formula; symmetry; system; method; remark; result
surface reaction Ni(cyclo[CCHCHCHCH])(CH2CHCH2)(ads) → Ni(CH2CHCH2)(ads) + cyclo[CCHCHCHCH](ads) on NiAl(110) with Al/Ni termination; -; -; harmonic transition-state theory on r2SCAN+rVV10//rev-vdW-DF2; the same calculation in rev-vdW-DF2 missed its lab check on barriers; "log10 of the forward rate coefficient in s⁻¹ at 200 °C 5.2; log10 of the forward rate coefficient in s⁻¹ at 300 °C 6.7; log10 of the forward rate coefficient in s⁻¹ at 400 °C 7.7; log10 kb (s⁻¹ per site, unit coverages) at 300 °C 9.1"
adsorbed BHOH on Mo(110); -; -; optB88-vdW//rev-vdW-DF2; the same calculation in rev-vdW-DF2 missed its lab check; E_form (ref. BH3(g), H2O(g), H2(g)) -2.86 eV
α-cristobalite SiO2(101) with 4.9 single silanols per nm²; -; "reaction O-Zr(NEtMe)3* + NH3 → O-Zr(NH2)(NEtMe)2* + HNEtMe (co-reactant's ligand exchange; following O-H* + Zr(NEtMe)4 → O-Zr(NEtMe)3* + HNEtMe; the grafted Zr is bonded to one O and one OH of the surface), 1.63 nm² cell"; transition-state theory on RPBE//r2SCAN+rVV10; "r2SCAN+rVV10 missed its lab check on barriers; a lower path may exist; the products lie above the transition state"; "log₁₀ of the rate of crossing the barrier from the gas, per free site, in s⁻¹, at p = 1 Torr and T = 100 °C -1.0; log₁₀ of the rate of crossing the barrier from the gas, per free site, in s⁻¹, at p = 1 Torr and T = 200 °C -0.5; log₁₀ of the rate of crossing the barrier from the gas, per free site, in s⁻¹, at p = 1 Torr and T = 300 °C -0.1; log₁₀ of the rate of crossing the barrier from the gas, per free site, in s⁻¹, at p = 1 Torr and T = 400 °C 0.2; log10 of the rate coefficient in s⁻¹ for crossing the barrier out of the adsorbed state at 100 °C 7.2; log10 of the rate coefficient in s⁻¹ for crossing the barrier out of the adsorbed state at 200 °C 8.2"
β-trisilicon tetranitride; No. 176; Si_i, net spin 0 μB at charge +2 and 1 μB at charge +1; r²SCAN; such barriers missed their lab check, and real ones can be far lower; "hole capture barrier Eb (classical, CCD, initial charge state q = +1) 0.58 eV; activation barrier for capture of a hole at charge +1, Marcus model 0.28 eV"
zinc-blende InP; F-43m; N on P's site next to a vacancy of P, charge +3, Cs symmetry; RPBE at r2SCAN's lattice; -; shortest N–In bond length at the defect (64-site supercell, single k-point) 2.169 Å
Ru(10-10) slab, initially bare, with O surface coverage of 1.1 atoms per square nanometre; -; reaction 1/2 O2(g) → O(surface), 0.92 nm² cell; RPBE//r2SCAN+rVV10; "r2SCAN+rVV10 missed its lab check; its electronic state is in doubt; r2SCAN+rVV10's magnetism here may be an artefact"; average reaction energy from zero to this coverage -2.38 eV
tetragonal (P42/nmc) HfO2 with P on 12.5% of the cation sites and compensating vacancies on 3.12% of the cation sites; -; stress-free, one quasi-random Hf27P4O64 cell; r2SCAN+rVV10; "not checked against measurements; the tetragonal cell is distorted, and is tetragonal only on average"; "min(apc, bpc, cpc) 4.984 Å; intermediate pseudocubic lattice parameter 5.020 Å; longest pseudocubic lattice constant 5.299 Å"
amorphous-phase Si4O5N2; -; reaction Si-N + NH3 → Si-NH2 + H-N of one molecule with one Si-N bond, at one 1.71 Å bond picked as typical, with the attacked Si bonded to 1 O and 3 N, and the leaving N to 3 Si at angles of 113° and 119° to the bond, with the molecule beside it, before it reacts; r2SCAN+rVV10; "a learned potential made the glass; other bonds change too"; "partial charge of the attacked silicon from Bader analysis 3.13 e; Bader charge of the leaving nitrogen -2.32 e; partial charge (Bader) on the molecule's N -1.33 e; Bader effective charge of the H atom that undergoes transfer 0.46 e"
elementary step CH3NCH* → CH3N* + CH* on RhAl(110) with mixed Al/Rh termination; -; -; optB88-vdW//rev-vdW-DF2; not checked against measurements; reaction energy E_rxn, non-interacting separate adsorbates 0.37 eV
amorphous InGaZnO4 quenched at 270 K/ps; -; "In atom (with a share of the trapped electrons; neighbours O at 2.15, 2.25, 2.31 and 2.47 Å; nearest metal In at 3.02 Å; 2.59 Å from the defect) at interstitial H (charge -1; as a hydroxyl; nearest metals Zn at 2.3 Å, In at 2.5 Å, In at 2.6 Å, In at 2.7 Å and In at 2.9 Å)"; r2SCAN ΔSCF; "not checked against measurements; a learned potential made the glass; metals trap two of the electrons, and in HSE06 such forms are almost never as stable as charge +1; without the cell's charged background, about 0.2 eV higher per unit of positive charge"; EB(In 3d) − ⟨EB(In 3d, defect-free film)⟩ -0.14 eV
BHF2(ads) → BHF(ads) + F(ads) on the W(110) surface; -; -; RPBE//rev-vdW-DF2; -; "reaction barrier measured from the adsorbed reactant 0.22 eV; ETS relative to the gas-phase reactant -0.37 eV"
2H-molybdenum(IV) sulfide; -; Ag_Mo; DD-RSH-CAM; -; "Ag–S nearest-neighbour bond length for charge 0 2.47 Å; off-center displacement of Ag (charge state 0) 0.19 Å; Ag–S nearest-neighbour bond length for charge -1 2.46 Å; off-center displacement of Ag (charge state -1) 0.28 Å; Ag–S nearest-neighbour bond length for charge -2 2.50 Å; off-center displacement of Ag (charge state -2) 0.27 Å"